Calculations on GaZn2Ru (P63/mmc) with HSE06 yield an electronic DOS in a window of about ±0.2 eV centered on the Fermi energy of 0.294 states/eV per atom. With r²SCAN+SOC, we obtain for In3La (I4/mmm) an electronic DOS in a window of about ±0.2 eV centered on the Fermi energy of 0.680 states/eV per atom and an average Fermi velocity of 5.864 10⁵ m/s. Calculations on Sn2Cd2SeTe3 (R3m) with rVV10 yield an electronic DOS in a window of about ±0.2 eV centered on the Fermi energy of 0.231 states/eV per atom. Calculations on AuRhWV (Pmmm) with r2SCAN yield an electronic DOS in a window of about ±0.2 eV centered on the Fermi energy of 0.751 states/eV per atom, an average Fermi velocity of 3.828 10⁵ m/s, a Voigt–Reuss–Hill shear modulus of 125.2 GPa, a modulus of elasticity (Hill average) of 323.4 GPa, a Poisson's ratio νH in the Hill approximation of 0.292 and a longitudinal acoustic velocity (polycrystalline average) of 5.316 km/s. With SOGGA, we obtain for Sn2AlCuO6 (R3) (under 8 GPa pressure) an electronic DOS in a window of about ±0.2 eV centered on the Fermi energy of 0.654 states/eV per atom. Calculations on VO (P4/nmm) with PBEsol yield an electronic DOS in a window of about ±0.2 eV centered on the Fermi energy of 0.755 states/eV per atom and an average Fermi velocity of 3.438 10⁵ m/s. Calculations on NbBSe (R-3m) with HSE06+D3(BJ) yield an electronic DOS in a window of about ±0.2 eV centered on the Fermi energy of 0.171 states/eV per atom. With LDA (VWN), we obtain for Hf2SiN (P63/mmc) an electronic DOS in a window of about ±0.2 eV centered on the Fermi energy of 0.347 states/eV per atom. Calculations on Zn2CuLa (R3m) with r2SCAN yield an electronic DOS in a window of about ±0.2 eV centered on the Fermi energy of 0.706 states/eV per atom, an average Fermi velocity of 4.075 10⁵ m/s, a ħω_p (directional average) of 4.584 eV, a basal-plane Drude plasma energy ħω_p of 5.109 eV, a bare c-axis plasma frequency ωp,c of 3.293 eV and a direction-averaged ρλ of 14.02 10⁻¹⁶ Ω m². With HSE06, we obtain for C15 Cr2Ti (+1% [111] uniaxial strain) an electronic DOS in a window of about ±0.2 eV centered on the Fermi energy of 0.331 states/eV per atom, an energy difference ΔE with respect to the unstrained lattice of 1.011 meV per atom and a stress along the uniaxial loading direction (positive for tension) of 2.567 GPa. With LDA, we obtain for PtRh2ScB (P4/mmm) an electronic DOS in a window of about ±0.2 eV centered on the Fermi energy of 0.054 states/eV per atom. With HSE06, we obtain for MoP (Cmcm) (on the lattice of CrP) an electronic DOS in a window of about ±0.2 eV centered on the Fermi energy of 0.354 states/eV per atom and an average Fermi velocity of 7.349 10⁵ m/s.